Relaxed structures from a DFT study of a free-standing 3.1 nm thick (110) film of PtAl (P213); 54 atomic layers, both faces Al-terminated and cut 0.65 Å above the next Al/Pt layer

They can include metastable forms, forms that only their symmetry keeps from distorting, and reference structures, such as a clean host or a free molecule. Many lattices were held, and may come from another functional.

A film (36 Al and 36 Pt atoms), relaxed in PBEsol:
72
Lattice="4.8774 0 0 0 6.8977 0 0 0 45.6" pbc="T T F"
Al 1.764 1.631 7.709
Pt 4.187 1.037 8.273
Al 0.695 5.795 8.258
Pt 3.116 5.264 8.869
Pt 0.726 3.452 9.139
Al 3.199 2.884 9.773
Pt 1.69 0.676 10.039
Al 4.11 6.885 10.574
Al 1.676 5.134 10.953
Al 0.737 2.395 11.608
Pt 4.128 4.504 11.629
Pt 3.183 1.742 12.254
Pt 0.75 6.896 12.704
Pt 1.697 4.114 13.326
Al 3.194 6.262 13.34
Al 4.124 3.45 13.985
Al 1.684 1.726 14.406
Pt 4.125 1.067 15.048
Al 0.756 5.819 15.068
Pt 3.187 5.168 15.715
Pt 0.753 3.442 16.114
Pt 1.691 0.658 16.776
Al 3.199 2.797 16.779
Al 4.119 0 17.422
Al 1.68 5.171 17.852
Al 0.764 2.371 18.501
Pt 4.127 4.511 18.497
Pt 3.195 1.724 19.157
Pt 0.753 6.895 19.557
Pt 1.691 4.107 20.219
Al 3.2 6.248 20.219
Al 4.121 3.447 20.867
Al 1.681 1.722 21.291
Pt 4.129 1.062 21.939
Al 0.764 5.822 21.941
Pt 3.195 5.172 22.6
Pt 0.756 3.45 23
Pt 1.69 0.662 23.661
Al 3.203 2.8 23.659
Al 4.119 0.003 24.309
Al 1.682 5.175 24.733
Al 0.762 2.374 25.381
Pt 4.129 4.515 25.381
Pt 3.192 1.727 26.043
Pt 0.756 0.001 26.443
Pt 1.688 4.111 27.103
Al 3.202 6.251 27.099
Al 4.119 3.451 27.748
Al 1.68 1.724 28.178
Pt 4.13 1.066 28.824
Al 0.761 5.825 28.821
Pt 3.192 5.18 29.486
Pt 0.749 3.454 29.885
Al 3.195 2.803 30.532
Pt 1.686 0.657 30.552
Al 4.123 6.896 31.194
Al 1.686 5.172 31.615
Al 0.756 2.36 32.26
Pt 4.136 4.508 32.274
Pt 3.188 1.726 32.896
Pt 0.745 6.88 33.346
Pt 1.69 4.118 33.971
Al 3.176 6.227 33.992
Al 4.115 3.488 34.647
Al 1.672 1.737 35.026
Pt 4.129 1.048 35.561
Al 0.76 5.738 35.827
Pt 3.164 5.17 36.461
Pt 0.677 3.358 36.731
Pt 1.748 0.687 37.327
Al 3.133 2.827 37.342
Al 4.202 0.094 37.891

A film (36 Al and 36 Pt atoms), relaxed in r2SCAN:
72
Lattice="4.8774 0 0 0 6.8977 0 0 0 45.6" pbc="T T F"
Al 1.755 1.649 7.692
Pt 4.176 1.046 8.238
Al 0.693 5.805 8.254
Pt 3.117 5.255 8.846
Pt 0.724 3.46 9.124
Al 3.197 2.879 9.765
Pt 1.682 0.674 10.015
Al 4.108 6.886 10.551
Al 1.68 5.136 10.94
Al 0.74 2.392 11.6
Pt 4.126 4.509 11.619
Pt 3.189 1.737 12.237
Pt 0.755 6.893 12.697
Pt 1.695 4.106 13.318
Al 3.196 6.259 13.334
Al 4.126 3.447 13.98
Al 1.686 1.723 14.401
Pt 4.121 1.072 15.045
Al 0.759 5.818 15.062
Pt 3.194 5.167 15.703
Pt 0.76 3.441 16.117
Pt 1.687 0.651 16.773
Al 3.201 2.796 16.777
Al 4.12 6.896 17.422
Al 1.681 5.171 17.849
Al 0.765 2.372 18.5
Pt 4.123 4.518 18.496
Pt 3.201 1.724 19.148
Pt 0.759 6.896 19.564
Pt 1.686 4.101 20.218
Al 3.201 6.248 20.219
Al 4.121 3.447 20.868
Al 1.681 1.723 21.29
Pt 4.124 1.069 21.939
Al 0.764 5.823 21.941
Pt 3.2 5.173 22.592
Pt 0.762 3.45 23.008
Pt 1.685 0.655 23.661
Al 3.203 2.799 23.659
Al 4.12 0.001 24.31
Al 1.682 5.175 24.732
Al 0.762 2.374 25.381
Pt 4.124 4.521 25.382
Pt 3.198 1.726 26.036
Pt 0.762 0 26.452
Pt 1.685 4.104 27.104
Al 3.203 6.25 27.1
Al 4.12 3.451 27.751
Al 1.682 1.726 28.178
Pt 4.125 1.074 28.827
Al 0.762 5.827 28.823
Pt 3.199 5.181 29.483
Pt 0.755 3.455 29.897
Al 3.198 2.804 30.538
Pt 1.682 0.652 30.555
Al 4.125 0.001 31.199
Al 1.687 5.175 31.62
Al 0.757 2.363 32.266
Pt 4.133 4.516 32.282
Pt 3.194 1.729 32.903
Pt 0.75 6.885 33.363
Pt 1.688 4.113 33.981
Al 3.179 6.23 34
Al 4.119 3.486 34.66
Al 1.669 1.736 35.049
Pt 4.121 1.051 35.585
Al 0.758 5.743 35.835
Pt 3.163 5.162 36.476
Pt 0.678 3.367 36.754
Al 3.131 2.817 37.346
Pt 1.738 0.679 37.362
Al 4.194 0.076 37.908
